First-principles data

Crystal, Symmetry, Case, Method, Remark, Result
HfOsGe, "P6̄2m, no. 189", cell and coordinates from the r²SCAN meta-GGA, LAK, -, G/A (ballistic) across (0001) 0.752 ×10¹⁵ S/m²; G/A (ballistic) across (101̄0) 0.232 ×10¹⁵ S/m²; G/A (ballistic) across (112̄0) 0.231 ×10¹⁵ S/m²; G/A (ballistic) across (101̄1) 0.655 ×10¹⁵ S/m²
LuZn₃, "Pnma, no. 62", "r2SCAN cell and atomic positions, with c > a > b", r2SCAN meta-GGA, -, G/A (ballistic) across (111) 0.508 ×10¹⁵ S/m²
Pd₃In, "Pm3̄m, no. 221", cell and coordinates from the r²SCAN meta-GGA, LAK, -, G/A (ballistic) across (001) 0.709 ×10¹⁵ S/m²; G/A (ballistic) across (110) 0.727 ×10¹⁵ S/m²; G/A (ballistic) across (111) 0.723 ×10¹⁵ S/m²
LuNi₄P₂, "P4₂/mnm, no. 136", cell and coordinates from the r²SCAN meta-GGA, r2SCAN meta-GGA, -, G/A (ballistic) across (001) 0.530 ×10¹⁵ S/m²; G/A (ballistic) across (100) 0.400 ×10¹⁵ S/m²; G/A (ballistic) across (110) 0.421 ×10¹⁵ S/m²; G/A (ballistic) across (101) 0.512 ×10¹⁵ S/m²; G/A (ballistic) across (111) 0.496 ×10¹⁵ S/m²
Lu₇Te, "Cmcm, no. 63", "r2SCAN-relaxed structure, a < b < c", DFT (PBEsol), "a lower, magnetic state may exist", G/A (ballistic) across (111) 0.405 ×10¹⁵ S/m²
Y₃Ge₄, "Cmcm, no. 63", "r2SCAN-relaxed structure, a < b < c", r2SCAN meta-GGA, -, G/A (ballistic) across (111) 0.280 ×10¹⁵ S/m²
BaPb₃, "R3̄m, no. 166", cell and coordinates from the r²SCAN meta-GGA, r2SCAN meta-GGA, -, G/A (ballistic) across (0001) 0.490 ×10¹⁵ S/m²; G/A (ballistic) across (101̄0) 0.264 ×10¹⁵ S/m²; G/A (ballistic) across (112̄0) 0.260 ×10¹⁵ S/m²; G/A (ballistic) across (101̄1) 0.273 ×10¹⁵ S/m²
YReB₄, "Pbam, no. 55", r2SCAN-optimized geometry with lattice parameters c < a < b, r2SCAN with spin–orbit coupling, -, G/A (ballistic) across (001) 0.238 ×10¹⁵ S/m²; G/A (ballistic) across (100) 0.284 ×10¹⁵ S/m²; G/A (ballistic) across (010) 0.164 ×10¹⁵ S/m²; G/A (ballistic) across (110) 0.267 ×10¹⁵ S/m²; G/A (ballistic) across (101) 0.267 ×10¹⁵ S/m²; G/A (ballistic) across (011) 0.235 ×10¹⁵ S/m²
YIrGe₂, "Immm, no. 71", "r2SCAN-relaxed structure, a < b < c", DFT (PBEsol), -, G/A (ballistic) across (001) 0.187 ×10¹⁵ S/m²; G/A (ballistic) across (100) 0.429 ×10¹⁵ S/m²; G/A (ballistic) across (010) 0.200 ×10¹⁵ S/m²; G/A (ballistic) across (110) 0.406 ×10¹⁵ S/m²; G/A (ballistic) across (101) 0.423 ×10¹⁵ S/m²; G/A (ballistic) across (011) 0.199 ×10¹⁵ S/m²
Nb₅Ga₄, "P6₃/mcm, no. 193", cell and coordinates from the r²SCAN meta-GGA, HSE06 hybrid DFT, -, G/A (ballistic) across (0001) 0.288 ×10¹⁵ S/m²; G/A (ballistic) across (101̄0) 0.256 ×10¹⁵ S/m²; G/A (ballistic) across (112̄0) 0.256 ×10¹⁵ S/m²; G/A (ballistic) across (101̄1) 0.285 ×10¹⁵ S/m²
Hf₂Ga, "I4/mcm, no. 140", cell and coordinates from the r²SCAN meta-GGA, r2SCAN with spin–orbit coupling, -, G/A (ballistic) across (001) 0.758 ×10¹⁵ S/m²; G/A (ballistic) across (100) 0.508 ×10¹⁵ S/m²; G/A (ballistic) across (110) 0.502 ×10¹⁵ S/m²; G/A (ballistic) across (101) 0.713 ×10¹⁵ S/m²; G/A (ballistic) across (111) 0.678 ×10¹⁵ S/m²
B2 HfRu, Pm-3m, r2SCAN structure, LAK, -, G/A (ballistic) across (001) 0.295 ×10¹⁵ S/m²; G/A (ballistic) across (110) 0.293 ×10¹⁵ S/m²; G/A (ballistic) across (111) 0.291 ×10¹⁵ S/m²
LiCa₂Ge₃, "Pnnm, no. 58", r2SCAN-optimized geometry with lattice parameters c < a < b, r2SCAN with spin–orbit coupling, -, G/A (ballistic) across (001) 0.303 ×10¹⁵ S/m²; G/A (ballistic) across (100) 0.120 ×10¹⁵ S/m²; G/A (ballistic) across (010) 0.0403 ×10¹⁵ S/m²; G/A (ballistic) across (110) 0.0915 ×10¹⁵ S/m²; G/A (ballistic) across (101) 0.284 ×10¹⁵ S/m²; G/A (ballistic) across (011) 0.283 ×10¹⁵ S/m²
Pt5ZnAs, P4/mmm, r2SCAN structure, LAK, -, G/A (ballistic) across (001) 0.476 ×10¹⁵ S/m²; G/A (ballistic) across (100) 0.498 ×10¹⁵ S/m²; G/A (ballistic) across (110) 0.508 ×10¹⁵ S/m²; G/A (ballistic) across (101) 0.505 ×10¹⁵ S/m²; G/A (ballistic) across (111) 0.510 ×10¹⁵ S/m²
SrRh2P2, I4/mmm, r2SCAN structure, r2SCAN meta-GGA, -, G/A (ballistic) across (001) 0.443 ×10¹⁵ S/m²; G/A (ballistic) across (100) 0.548 ×10¹⁵ S/m²; G/A (ballistic) across (110) 0.584 ×10¹⁵ S/m²; G/A (ballistic) across (101) 0.549 ×10¹⁵ S/m²; G/A (ballistic) across (111) 0.583 ×10¹⁵ S/m²
LaIr2Ge2, P4/nmm, r2SCAN structure, r2SCAN with spin–orbit coupling, -, G/A (ballistic) across (001) 0.162 ×10¹⁵ S/m²; G/A (ballistic) across (100) 0.522 ×10¹⁵ S/m²; G/A (ballistic) across (110) 0.505 ×10¹⁵ S/m²; G/A (ballistic) across (101) 0.493 ×10¹⁵ S/m²; G/A (ballistic) across (111) 0.487 ×10¹⁵ S/m²
Zr₅Pb₃Sn, "P6₃/mcm, no. 193", cell and coordinates from the r²SCAN meta-GGA, r2SCAN with spin–orbit coupling, -, G/A (ballistic) across (0001) 0.379 ×10¹⁵ S/m²; G/A (ballistic) across (101̄0) 0.238 ×10¹⁵ S/m²; G/A (ballistic) across (112̄0) 0.239 ×10¹⁵ S/m²; G/A (ballistic) across (101̄1) 0.343 ×10¹⁵ S/m²
Ba₃CrN₃, "P6₃/m, no. 176", cell and coordinates from the r²SCAN meta-GGA, HSE06 hybrid DFT, the structure isn't fully relaxed, G/A (ballistic) across (0001) 0.129 ×10¹⁵ S/m²; G/A (ballistic) across (101̄0) 0.0128 ×10¹⁵ S/m²; G/A (ballistic) across (112̄0) 0.0126 ×10¹⁵ S/m²; G/A (ballistic) across (101̄1) 0.103 ×10¹⁵ S/m²
ZrCuGa, P63/mmc, -, HSE06 hybrid DFT, not checked against measurements; the lattice has imaginary phonons at 295 K in one or more functionals, "G/A (ballistic) across (0001) 0.611 ×10¹⁵ S/m²; G/A (ballistic) across (101̄0) 0.552 ×10¹⁵ S/m²; G/A (ballistic) across (112̄0) 0.566 ×10¹⁵ S/m²; G/A (ballistic) across (101̄1) 0.614 ×10¹⁵ S/m²; ballistic conductance per area, mean over all planes 0.613 ×10¹⁵ S/m²"
LiSnS2, R-3m, r2SCAN structure, r2SCAN meta-GGA, the lattice has imaginary phonons at 295 K in one or more functionals, G/A (ballistic) across (0001) 0.346 ×10¹⁵ S/m²; G/A (ballistic) across (101̄0) 0.386 ×10¹⁵ S/m²; G/A (ballistic) across (112̄0) 0.385 ×10¹⁵ S/m²; G/A (ballistic) across (101̄1) 0.380 ×10¹⁵ S/m²
LuCd3, Cmcm, "r2SCAN structure, axes c < a < b", LAK, -, G/A (ballistic) across (111) 0.529 ×10¹⁵ S/m²
Sc₅Re₂C₇, "Cmmm, no. 65", r2SCAN-optimized geometry with lattice parameters c < a < b, DFT (PBEsol), -, G/A (ballistic) across (001) 0.267 ×10¹⁵ S/m²; G/A (ballistic) across (100) 0.344 ×10¹⁵ S/m²; G/A (ballistic) across (010) 0.0889 ×10¹⁵ S/m²; G/A (ballistic) across (110) 0.304 ×10¹⁵ S/m²; G/A (ballistic) across (101) 0.292 ×10¹⁵ S/m²; G/A (ballistic) across (011) 0.263 ×10¹⁵ S/m²
CaRh₂Ge₂, "I4/mmm, no. 139", -, r2SCAN meta-GGA, not checked against measurements, "G/A (ballistic) across (001) 0.481 ×10¹⁵ S/m²; G/A (ballistic) across (100) 0.368 ×10¹⁵ S/m²; G/A (ballistic) across (110) 0.367 ×10¹⁵ S/m²; G/A (ballistic) across (101) 0.391 ×10¹⁵ S/m²; G/A (ballistic) across (111) 0.375 ×10¹⁵ S/m²; ballistic conductance per area, mean over all planes 0.407 ×10¹⁵ S/m²"
Mg₂Rh, "I4/mmm, no. 139", -, HSE06 hybrid DFT, not checked against measurements, "G/A (ballistic) across (001) 0.652 ×10¹⁵ S/m²; G/A (ballistic) across (100) 0.561 ×10¹⁵ S/m²; G/A (ballistic) across (110) 0.490 ×10¹⁵ S/m²; G/A (ballistic) across (101) 0.551 ×10¹⁵ S/m²; G/A (ballistic) across (111) 0.513 ×10¹⁵ S/m²; ballistic conductance per area, mean over all planes 0.571 ×10¹⁵ S/m²"
WAlB, "Cmcm, no. 63", r2SCAN-optimized geometry with lattice parameters c < a < b, r2SCAN meta-GGA, -, G/A (ballistic) across (111) 0.377 ×10¹⁵ S/m²
Lu2Ni2In, P4/mbm, r2SCAN structure, LAK, -, G/A (ballistic) across (001) 0.493 ×10¹⁵ S/m²; G/A (ballistic) across (100) 0.388 ×10¹⁵ S/m²; G/A (ballistic) across (110) 0.407 ×10¹⁵ S/m²; G/A (ballistic) across (101) 0.509 ×10¹⁵ S/m²; G/A (ballistic) across (111) 0.516 ×10¹⁵ S/m²
Ca₃Rh₈B₆, "Fmmm, no. 69", "r2SCAN-relaxed structure, a < b < c", r2SCAN meta-GGA, -, G/A (ballistic) across (111) 0.354 ×10¹⁵ S/m²
Al₂NiSc, "Cmcm, no. 63", -, LAK, not checked against measurements, G/A (ballistic) across (001) 0.351 ×10¹⁵ S/m²; G/A (ballistic) across (100) 0.551 ×10¹⁵ S/m²; G/A (ballistic) across (010) 0.415 ×10¹⁵ S/m²; G/A (ballistic) across (110) 0.558 ×10¹⁵ S/m²; G/A (ballistic) across (101) 0.505 ×10¹⁵ S/m²; G/A (ballistic) across (011) 0.408 ×10¹⁵ S/m²
CaPtGe₂, "Immm, no. 71", "r2SCAN-relaxed structure, a < b < c", DFT (PBEsol), -, G/A (ballistic) across (001) 0.279 ×10¹⁵ S/m²; G/A (ballistic) across (100) 0.438 ×10¹⁵ S/m²; G/A (ballistic) across (010) 0.235 ×10¹⁵ S/m²; G/A (ballistic) across (110) 0.402 ×10¹⁵ S/m²; G/A (ballistic) across (101) 0.432 ×10¹⁵ S/m²; G/A (ballistic) across (011) 0.254 ×10¹⁵ S/m²
anti-CdI2-type Ag₂F, -, cell and coordinates from the r²SCAN meta-GGA, HSE06 hybrid DFT, -, G/A (ballistic) across (0001) 0.144 ×10¹⁵ S/m²; G/A (ballistic) across (101̄0) 0.385 ×10¹⁵ S/m²; G/A (ballistic) across (112̄0) 0.393 ×10¹⁵ S/m²; G/A (ballistic) across (101̄1) 0.359 ×10¹⁵ S/m²
NaCu₄S₄, "P3̄m1, no. 164", cell and coordinates from the r²SCAN meta-GGA, DFT (PBEsol), -, G/A (ballistic) across (0001) 0.0216 ×10¹⁵ S/m²; G/A (ballistic) across (101̄0) 0.340 ×10¹⁵ S/m²; G/A (ballistic) across (112̄0) 0.340 ×10¹⁵ S/m²; G/A (ballistic) across (101̄1) 0.329 ×10¹⁵ S/m²
Sn₄As₃, "R3̄m, no. 166", cell and coordinates from the r²SCAN meta-GGA, LAK, "without dispersion, so weakly bound layers or chains may lie too far apart", G/A (ballistic) across (0001) 0.279 ×10¹⁵ S/m²; G/A (ballistic) across (101̄0) 0.405 ×10¹⁵ S/m²; G/A (ballistic) across (112̄0) 0.415 ×10¹⁵ S/m²; G/A (ballistic) across (101̄1) 0.401 ×10¹⁵ S/m²